First-principles data

HSE12s gives the (11-20) surface of SrMgZn2Ge2 in P-3m1 (10.7 Å film) a theoretical bandgap of 0.00 eV.
MACE-MPA-0 (machine-learned potential) gives CuPt2Y(100) in I4/mmm (10.2 Å film) a surface formation energy of 1.32 J/m².
r2SCAN gives ordered Zn0.25Cd0.75O2 in R-3 a me* of 1.40 mₑ.
r2SCAN predicts that the (010) surface of Ba2N2F in C2/c (4.1 Å film) has a surface formation energy of 0.66 J/m².
HISS predicts that 1T-tantalum disulfide has a N(E) within ~0.4 eV of EF of 0.343 states/eV per atom.
PBEsol gives a neutral Y antisite on the Mg site (site 1 of 2) in CaMg6Y in P-6m2 (48-atom cell) a N(E) within ~0.4 eV of EF of 0.734 states/eV per atom.
r²SCAN+rVV10 gives Cd substituting for Al in C11b Cr2Al in I4/mmm (1 in 9) a ΔE_sub of 2.03 eV.
r2SCAN gives Sc substituting for Ti in TiCoPtAl in R3m (1 in 8) a theoretical energy gap between occupied and unoccupied states of 0.000 eV.
r2SCAN predicts that a neutral Mg vacancy (site 1 of 2) in MgZnO2 in Pmc21 (32-atom cell) has an average outward displacement of the defect's nearest neighbors of 0.222 Å and a greatest distance moved by any host atom of 0.317 Å.
r2SCAN gives MgRh3In2 in P-3m1 a N(E) within ~0.4 eV of EF of 0.282 states/eV per atom.
vdW-DF2 predicts that a neutral Sb antisite on the Al site in ordered Ga0.5Al0.5P0.75Sb0.25 in C2 (32-atom cell, from the pure elements) has a defect formation energy of 2.95 eV.
HSE06 gives a (001)-oriented film of Ir2Mo (about 11 Å thick ({0001} on the underlying hexagonal axes), with Ni for the outermost Ir) a theoretical bandgap of 0.00 eV.